Simulation summary

According to GGA-PBE, SmAlO3 (R-3c) (remark: 4f moments left out) has a magnetic moment of 0.00 μB/atom.

According to r²SCAN, CaHf4O9 (I-4) has a magnetic moment of 0.00 μB/atom.

According to r²SCAN, As1 Fe1 Mn1 (P-62m) has a magnetic moment of 0.00 μB/atom.

According to r²SCAN, B16 Ti7 Zr6 (P-3m1) has a magnetic moment of 0.00 μB/atom.

At the r²SCAN level, F6 I1 Tl1 (R-3m) shows a magnetic moment of 0.00 μB/atom.

At the r²SCAN+rVV10 level, K8Li8Cd3S11 (P3m1) shows a magnetic moment of 0.00 μB/atom.

At the r²SCAN0 level, Ca2 Cs1 F6 Rb1 (Fm-3m) shows a magnetic moment of 0.00 μB/atom.

At the r²SCAN level, Cr1 F6 Sc1 (R-3) shows a magnetic moment of 0.00 μB/atom.

At the r²SCAN level, Fe2 Mn2 Se5 (P1) shows a magnetic moment of 0.00 μB/atom.

At the r²SCANh level, HfAuGa (F-43m) shows a magnetic moment of 0.00 μB/atom.

According to r²SCAN, La2 Mn1 O1 Th1 (P4/mmm) has a magnetic moment of 0.00 μB/atom.

At the r²SCAN+rVV10 level, Tl2AuNbO4 (Cm) shows a magnetic moment of 0.00 μB/atom.